Computed values

* GaN(10-10) surface with one OH on every surface Ga atom and one H on every surface N atom, etch step *Ga + *OH + HCl(g) → *Ga-Cl + H2O(g) (HCl turning OH into H2O), 0.99 nm² cell: r2SCAN+rVV10 (remark: the saddle covers only a later part of the step) Ga-Cl distance at the transition state (a bond that the reaction forms) 2.37 Å, O-H distance at the transition state (a bond that the reaction forms) 0.97 Å, Cl-H distance at the transition state (a bond that the reaction breaks) 2.22 Å, O-Ga distance at the transition state (a bond that the reaction breaks) 2.49 Å